Within r2SCAN+rVV10, LaCu2Sb2O4Se2 in I4/mmm is found to have a bulk modulus of 70 GPa. Fe5Co6Ga in Immm was studied in DFT (r2SCAN), where its bulk modulus equals 203 GPa. Ti2Se3 in R-3c, No. 167 was studied in DFT (r2SCAN), where its bulk modulus equals 84 GPa. Experiment gives La2Zr2O7 (Fd-3m) a bulk modulus of 171 GPa (pyrochlore, 298 K, value for fully dense material, ultrasonic pulse-echo). lanthanum zirconate (La2Zr2O7) in Fd-3m, No. 227 was studied in DFT (r2SCAN), where its bulk modulus equals 170 GPa. Within DFT (r2SCAN), Sr5(PO4)3Br in P63/m, No. 176 is found to have a bulk modulus of 72 GPa. Within DFT (r2SCAN), Ag6RuF12 in R-3 is found to have a bulk modulus of 49 GPa. SrCdP4O12 in P21/c, No. 14 was studied in DFT (r2SCAN), where its bulk modulus equals 52 GPa. Hf3Ni2Si3 in Cmcm was studied in DFT (r2SCAN), where its bulk modulus equals 180 GPa.